Computed values

Al₂Fe₆B (P6̄2m), neutral Nᵢ, 27-atom cell
functional: DFT-HSE06
density of states within about 0.4 eV of the Fermi level: 0.277 states/eV per atom
spin polarisation near the Fermi level: -38.74 %
net spin moment of the cell: 45.59 μB
largest spin moment on one atom: 2.851 μB

CuPdLaCa (F4̄3m), Lu_{La}, 1 in 8
functional: MACE-MPA-0 (machine-learned potential)
substitution energy: -0.14 eV

B2 MoW, Nb_{W}, 6.25% Nb
functional: DFT-r2SCAN
lattice constant a: 3.167 Å
mean distance from the doped site to its 8 nearest neighbours: 2.759 Å
change in volume per atom: 0.400 %

W (Pm-3n), Ni substituting for W (12-fold site), 1 in 32
functional: DFT-HSE06
density of states within about 0.4 eV of the Fermi level: 0.340 states/eV per atom

Ag₃W₅ (Immm)
functional: rev-vdW-DF2
remark: doubtful: it includes the strain energy of another functional's geometry
formation energy: 0.64 eV per atom

MnRuIrGe (F-43m), (110) surface, 8.5 Å film
functional: DFT-PBEsol
surface energy: 1.89 J/m²

In₄Ag₂PdLa (101̄0) (R3̄m), 4.0 Å film
functional: DFT-PBEsol
work function: 3.95 eV

Pd3PtSn8 (Pm-3m)
functional: DFT-r2SCAN
formation energy: -0.36 eV per atom

Ti4MnRh3 (P4/mmm)
functional: DFT-PBEsol
density of states within about 0.4 eV of the Fermi level: 0.843 states/eV per atom

IrRb₄O₄ (010) (C2/m), 6.5 Å film
functional: HSE03
ionization energy: 1.98 eV

CsLiPbSe2 (C2/m), (010) surface, 9.0 Å film
functional: HSE03+SOC
calculated smallest direct gap: 2.223 eV

NiB (Cmcm), neutral B vacancy, 24-atom cell
functional: DFT (LDA)
density of states within about 0.4 eV of the Fermi level: 0.340 states/eV per atom

Bi₄Sc₅Se (110) (I4/mmm), 11.7 Å film
functional: optPBE-vdW
remark: doubtful: it includes the strain energy of another functional's geometry
surface energy: 0.50 J/m²

Si₂GeSn (Pmm2), neutral Sn_{Si} (site 2 of 4), 32-atom cell
functional: DFT (LDA)
density of states within about 0.4 eV of the Fermi level: 0.091 states/eV per atom

PdFeNb₆ (Pm3̄)
functional: DFT-r2SCAN
volume: 16.7 Å³ per atom

Hf3N4 (R-3m), (11-20) surface, 8.5 Å film
functional: DFT-HSE06
mean distance to the nearest neighbour: 2.053 Å
distance between the film's outermost nuclei: 7.274 Å
shortest distance between two atoms: 1.942 Å

Ru₂LaSb₂ (P4/nmm), neutral V_{Ru} (5-fold site), 30-atom cell
functional: r2SCAN+SOC
density of states within about 0.4 eV of the Fermi level: 0.573 states/eV per atom

Sn₄Mn₄Y₂La (Immm)
functional: DFT-HSE06
remark: doubtful: it includes the strain energy of another functional's geometry
energy of mixing from La3Mn4Sn4 and Y3Mn4Sn4 in the Immm structure: -14.67 meV/atom

InAgNi₂ (P3̄m1), Sn_{In} (6-fold site), 1 in 9
functional: DFT-PBEsol
density of states within about 0.4 eV of the Fermi level: 0.830 states/eV per atom

NiFeB (Pnma)
functional: DFT-PBEsol
formation energy: -0.32 eV per atom

GaZnAg, (112̄0)-cut slab, about 9 Å thick, with Au for the outermost Ag
functional: DFT-PBEsol
work function: 4.57 eV

MoZrHfN₃ (P6₃mc), Sn_{Mo}, 1 in 8
functional: vdW-DF
density of states within about 0.4 eV of the Fermi level: 0.460 states/eV per atom

Al₅Ga₅CdO₁₆ (Cm), neutral V_{O} (site 8 of 12), 27-atom cell, from the pure elements
functional: MACE-MPA-0 (machine-learned potential)
formation energy: 5.32 eV

CsIBr₂ (101̄0) (R3̄m), 7.4 Å film
functional: HSE12
ionization energy: 6.90 eV